formula; system; functional; remark; adsorption energy (negative if bound) [eV]
1-dimethylamino-2-propanol adsorbed on α-cristobalite SiO2(101) with 4.9 single silanols per nm²; associative (non-dissociative) adsorption at 0.61 nm⁻²; RPBE-D3//r²SCAN+rVV10; the same calculation in r2SCAN+rVV10 missed its lab check; -1.09